Simulation summary

(2×1)-reconstructed Ge(100) with one H on every dimer atom after H→Cl exchange of 6.3 per nm², removal of one surface atom as GeCl2(g), surface unit cell of 1.28 nm² by HSE06//r2SCAN+rVV10 (remark: not checked against measurements; an upper bound) => lowest removal energy found among the sites, with any ligands supplied by the surface 3.20 eV
bare 2×2-reconstructed Si(111) containing adatoms and rest atoms, following bromine adsorption to 11.7 × 10¹⁴ cm⁻², removal of one surface atom as SiBr3(g), surface unit cell of 1.53 nm² by r2SCAN+rVV10 (remark: not checked against measurements; a rebuilt layer, which a real surface needn't reach; an upper bound; this coverage is unstable against its neighbours, or a lower structure was missed) => lowest removal energy found among the sites, with any ligands supplied by the surface 1.18 eV